DFT-PBEsol run on orthorhombic titanium molybdenum silicide (TiMo2Si6) (C222, orthorhombic), [010]–[001] shear strain: +4.5% finished: calculated band gap = 0.00 eV
HSE06@PBE run on tetragonal Cd2SeTe (P-4m2, tetragonal) finished: calculated smallest direct gap = 1.237 eV